At the r2SCAN on r2SCAN+rVV10 geometries level, a freestanding (101)-oriented tetragonal HfO2 (P42/nmc) thin film with a thickness of 6 cation layers (indexed on a 3.6 × 3.6 × 5.2 Å cell, bare, doped with 1 Ti for Hf per 45 Å² cell, dopants in the second cation layer) (remark: not checked against measurements; the doped film is only metastable) shows a dopant formation energy with rutile TiO2 as source and monoclinic HfO2 as sink of 0.097 eV per Ti and a dopant-induced shift in the vacuum-level step ΔE_vac (dopant side minus far side) of 0.01 eV.

According to r2SCAN+rVV10, a surface Ru atom (bonded to O and 9 Ru, and to C of the adsorbate; 1.0 Å below the adsorbate-free surface's top heavy atom) beside intact adsorbed AlMe3 on Ru(0001), with a quarter layer of O in hcp hollows (2×2) (coverage 0.99 per nm²) (remark: partly dissociated, with a bond stretched by over 18%; at best metastable, as a reacted form is lower) has an interatomic distance between bonded Ru and O atoms of 2.15 angstrom, a Ru-Ru bond length (min) of 2.55 angstrom, a length of the longest ruthenium–ruthenium bond of 2.93 angstrom and a length of the Ru-C bond to the adsorbed species of 2.22 angstrom.

At the r2SCAN+rVV10 level, Ge-doped tetragonal Hf0.5Zr0.5O2 (P42/nmc) with 6.25% of the cation sites substituted (Hf15Zr15Ge2O64 SQS supercell, one configuration, matched to the polar phase's (111) plane at -1% biaxial strain, own lowest-energy orientation) (remark: not checked against measurements; the tetragonal cell is distorted, and is tetragonal only on average) shows a tr(ε_∞)/3 of 4.82.

At the r2SCAN+rVV10 level, Cr on free-standing 1L h-BN with a V_B under +4% biaxial strain (tensile) (as adsorbed) (remark: this method missed its lab check) shows a normal distance to the central plane of the 2D layer of 0.76 angstrom.

According to ωB97M-V//ωB97X-D3(BJ), the gas-phase dissociative electron attachment e⁻ + ZnEtPh → ZnPh + C2H5⁻ (remark: not checked against measurements) has a minimum energy thermochemically required for the reaction at 0 K of 3.13 eV.

According to harmonic transition-state theory on optB88-vdW//rev-vdW-DF2, the reaction Hf(N(CH3)2)* → Hf* + N(CH3)2* on Hf/N-terminated HfN(100) (remark: the same calculation in rev-vdW-DF2 missed its lab check on barriers; the program warned about an electronic state) has a log10 k_f(200 °C) in s⁻¹ of 0.2, a log10 k_f(300 °C) in s⁻¹ of 2.4, a log10 k_f(400 °C) in s⁻¹ of 3.9 and a log10 of the reverse reaction rate per site in s⁻¹ at unit coverages and 300 °C of 8.3.

According to transition-state theory on optB88-vdW//r2SCAN+rVV10, the reaction C4H10O3P* + H* → BuPO3H2 at a full inhibitor layer of butylphosphonic acid (bound by BuPO3H2 + OH* → PC4H10O3* + H2O; 3.4 per nm²) on amorphous SiO2 with 4.1 OH per nm² (1.45 nm² cell) (remark: r2SCAN+rVV10 missed its lab check on layers' densities and losses; one patch of a glass that a learned potential made; the slab has a lower form) has an Arrhenius E_a,fwd at 250 °C of 2.04 eV and a log10 of the first-order rate constant of the forward reaction in s⁻¹ at 250 °C of -6.0.

At the PBEsol level, the band of the antisymmetric C-H stretch of CH3 bonded to N (the highest in wavenumber of 3 such; one mode per cell) at the reacting site after the step N-H* + HfCp(NMe2)3 → N-Hf(C5H5)(NMe2)2* + HNMe2 on β-phase Si3N4 (0001) surface with areal densities of 6.0 NH2/nm² and 6.0 NH/nm² (cell covering 1.5 square nanometres) (remark: the product may have lower forms) shows a bond length averaged over the stretching bonds of 1.102 angstrom.

At the BEEF-vdW on rescaled rev-vdW-DF2 geometries level, substitutional Cu at a site 4.4 Å below the W(110) surface (remark: the same calculation in rev-vdW-DF2 missed its lab check on pure metals) shows a substitutional energy of Cu at the W site (μ_Cu and μ_W from the pure solids) of 1.51 eV.

According to r2SCAN+rVV10, one Ar atom in porous low-k organosilicate glass (SiCOH) with two methyl groups per three Si atoms (simulated as Si27C18O45H54) (static geometry at the minimum-energy site of one simulation cell, centre 2.95 Å from the closest atom of the guest-free glass, closest contact Ar···H = 2.99 Å) (remark: the glass is a bond-switching model) has a rigid-host harmonic ω_max of the guest of 50 cm-1 and a 2nd highest harmonic frequency of the guest (host atoms fixed) of 30 cm-1.

According to ωB97M-V//ωB97X-D3(BJ), the gas-phase dissociative ionization e⁻ + SnCl3I → SnCl2I⁺ + Cl + 2 e⁻ (remark: not checked against measurements) has a minimum energy thermochemically required for the reaction at 0 K of 11.80 eV.

At the B2GP-PLYP-D3(BJ)//ωB97X-D3(BJ) level, electron-impact dissociative attachment of LaCl3 gas forming LaCl2 and Cl⁻ (remark: not checked against measurements) shows a minimum energy thermochemically required for the reaction at 0 K of 1.72 eV.

According to HSE06, the C_i defect in α-Al2O3 (charge +3, spin 1/2, about C1 symmetry, nucleus: Al with 6 O at 1.83 to 2.05 Å, 2.36 Å from the atom with the most spin) (remark: a lower, rearranged state exists) has a ²⁷Al quadrupolar coupling constant of 4.71 MHz, an asymmetry parameter η of 0.32, a spin-up minus spin-down electron count in the atom's Voronoi cell of 0.004 electrons, an atomic s spin population ρ_s (PAW sphere) of -0.001 electrons, a spin-up minus spin-down p occupation in the atom's PAW sphere of -0.003 electrons and a N_d↑ − N_d↓ in the atom's PAW sphere of 0.002 electrons.

According to DD-PBE0, Cl_i defect in amorphous In-Ga-Zn oxide, cation ratio In:Ga:Zn = 1:1:4 (at a site where it rests at charge -1 as a chloride ion, with Cl bonded to Zn at 2.50 Å, Zn at 2.83 Å, In at 2.84 Å, Fermi level at the conduction band minimum, against ½Cl2) (remark: a learned potential made the glass; not checked against measurements; one site in one model) has an energy of formation for charge state -1 of -1.51 eV.

According to r2SCAN, wurtzite Al0.67Sc0.33N doped with 16.7% La on the cation sites ((0001) film, -2% epitaxial strain, one Al24Sc16La8N48 SQS supercell) (remark: the same calculation in r2SCAN+rVV10 missed its lab check) has a k_t² of 7.1 %.

According to HSE06 on r2SCAN geometries, the Fd-3m silicon host with arsenic impurities at 3.12% occupancy of the Si site (1.5×10²¹ cm⁻³) (without spin-orbit coupling, periodic arrangement of neutral dopant atoms, undoped bulk r2SCAN cell dimensions) (remark: this method missed its lab check) has a computed dopant-induced band-gap change ΔE_g between host-derived band edges of -0.047 eV.

At the optB88-vdW//rev-vdW-DF2 level, Ir(MeCp)(chd) adsorbed on Ir(111) precovered with 5.0 O per nm² (1.61 nm² cell, chd: 1,3-cyclohexadiene) (remark: the same calculation in rev-vdW-DF2 missed its lab check on clean surfaces) shows an energy of adsorption (negative = exothermic) of -1.51 eV and a ΔE_ads relative to the clean surface (positive = weaker adsorption) of -0.25 eV.

At the HSE06-D3(BJ)//r2SCAN+rVV10 level, the reaction O-H* + TiCl4 → O-TiCl3* + HCl (first ligand exchange) on amorphous InGaZnO4 with 6.9 OH per nm² (1.16 nm² cell) (remark: r2SCAN+rVV10 missed its lab check on barriers; a barrierless path may exist; one patch of a glass that a learned potential made; other bonds change too) shows an activation barrier relative to the start of the reaction pathway of 1.17 eV, an E_TS − E(separated reactants) of -1.24 eV, a barrier for the back reaction of the adsorbed products of 0.34 eV and an E_a,overall incl. desorption (largest energy increase from any state to a later one) of 1.17 eV.

According to LDA, Be-doped zinc-blende ZnO (25% of cations replaced) (fully relaxed, single Zn36Be12O48 SQS) (remark: not checked against measurements) has a unit-cell parameter a of 4.300 angstrom.

At the RPBE + Boltzmann transport with electron-phonon scattering level, rock-salt ScS (space group Fm-3m, #225) (remark: the same calculation in r2SCAN missed its lab check; the phonons aren't converged) shows a phonon contribution to the electrical resistivity at 295 K of 48.9 micro-ohm cm and a phonon-limited electron mean free path at 295 K, calculated as ρλ divided by the phonon-limited resistivity of 1.80 nm.

According to PBE0-D3(BJ)//ωB97X-D3(BJ), electron-impact dissociative attachment of ReOBr gas forming ReBr and O⁻ (remark: not checked against measurements; includes a large, rough spin-orbit shift; a ground state's spin is unsure) has a minimum energy thermochemically required for the reaction at 0 K of 5.18 eV.

At the HSE06-D3//r2SCAN+rVV10 level, adsorbed NH2 on rutile TiO2(110) after fluorination to 5.2 terminal plus 5.2 bridging F per nm² (undissociated, 0.87 molecules/nm²) (remark: not checked against measurements; depends on the slab's thickness; the surface is metastable, as it has a lower form) shows an adsorption energy, defined as E(adsorbate/surface) − E(surface) − E(free adsorbate) of -0.53 eV.

At the r2SCAN level, O_i defect in amorphous In-Ga-Zn oxide, cation ratio In:Ga:Zn = 1:4:1 (at a site where it rests at charge 0 as a peroxide ion, with O bonded to Ga at 2.03 Å, Ga at 2.10 Å, and O bonded to Zn at 2.03 Å, In at 2.17 Å, In at 2.25 Å) (remark: a learned potential made the glass; not checked against measurements, and a related check on crystals missed; a single hole may be bound too weakly; one site in one model) shows a correlation energy U of -0.31 eV.

According to collision theory for hard spheres 5 Å across, the gas-phase oxidative addition Ru(chd)(CO)2 + Si2H6 → Ru(SiH3)2(chd)(CO)2 (chd: 1,3-cyclohexadiene) (remark: not checked against measurements; no saddle was found, and the real rate may be far lower; may be far slower at low pressure) has a decadic logarithm of an upper limit on the reaction rate constant in cm³ per molecule per second at 100 °C in the high-pressure limit of -9.5, a decadic logarithm of an upper limit on the reaction rate constant in cm³ per molecule per second at 200 °C in the high-pressure limit of -9.5, a decadic logarithm of an upper limit on the reaction rate constant in cm³ per molecule per second at 300 °C in the high-pressure limit of -9.4 and a decadic logarithm of an upper limit on the reaction rate constant in cm³ per molecule per second at 400 °C in the high-pressure limit of -9.4.

At the HSE06 on r2SCAN+rVV10 geometries level, P42/nmc tetragonal ZrO2, La on 6.25% of cation sites, compensating O vacancies on 1.56% of O sites (Zr30La2O63 SQS supercell, one configuration, matched to the polar phase's (001) plane at 0% biaxial strain, own lowest-energy orientation) (remark: not checked against measurements) shows a computed band gap (counting any defect levels) of 5.51 eV.

At the r2SCAN on HSE06 geometries level, interstitial Si in diamond cubic Si (space group Fd-3m) (charge +1, spin 1/2, about C3v symmetry, nucleus: Si with 5 Si at 2.35 to 2.52 Å, 2.52 Å from the atom with the most spin, mean of 3 alike) (remark: this charge is never the stable one) shows a spin-up minus spin-down electron count in the atom's Voronoi cell of 0.032 electrons.

At the r2SCAN+rVV10 level, 4H-SiC(0001), with one H on each top Si atom, after adsorbing 4.1 HF per nm² (simulation cell with a 0.98 nm² cross-section parallel to the surface) (remark: a rebuilt layer, which a real surface needn't reach; on the hexagonally stacked one of this polytype's two terraces) shows an avg. Bader partial charge prior to modification, surface Si binding 1 added H of 2.88 e, a final-state mean Bader charge of surface silicon bonded to 1 added H of 2.85 e, a mean d(Si–C) of intact back bonds, pre-modification, surface Si receiving 1 added H of 1.883 angstrom and a mean Si–C back-bond length after modification, intact back bonds of surface Si bonded to 1 added H of 1.873 angstrom.

According to ωB97M-V//ωB97X-D3(BJ), gaseous Pt(CO)3 (name: tricarbonylplatinum) (remark: not checked against measurements) has a VIE of 9.28 eV, an E(neutral) − E(anion) with both at the neutral equilibrium geometry of 0.96 eV, an adiabatic electron affinity (AEA) of 1.12 eV and a vertical detachment energy (VDE) of the anion of 1.25 eV.

At the HSE06 on r2SCAN+rVV10 geometries level, non-polar orthorhombic (Pbcn) HfO2 with Al on 6.25% of the cation sites, Ce on 3.12% of the cation sites and compensating vacancies on 1.56% of the O sites (stress-free, one quasi-random Hf29Al2CeO63 cell) (remark: not checked against measurements) shows a computed band gap (counting any defect levels) of 4.13 eV.

At the r2SCAN level, the Si_N defect in WC-type TaN (remark: a doubtful electronic state; not checked against measurements) shows an algebraically smallest eigenvalue of P_ij, the elastic dipole tensor (positive if the crystal expands) of 27.0 eV, an intermediate principal elastic dipole component (sign convention: positive = expansive) of 27.0 eV and a largest principal value of the elastic dipole tensor (positive for lattice expansion) of 28.0 eV.

At the r2SCAN+rVV10//rev-vdW-DF2 level, an adsorbate layer of CN on Al3Ti(110) with Al termination (1.4 nm² of surface per periodic cell) (remark: not checked against measurements) shows an adlayer formation energy per adsorbate at 0.7 nm⁻², from CH4(g), NH3(g) and H2(g) of 2.39 eV.

At the RPBE//rev-vdW-DF2 level, loss of a C atom from CCHCHCCHC* to the Rh(111) surface, leaving CHCCHCHC* + C* shows a barrier height from the adsorbed reactant to the transition state of 1.16 eV.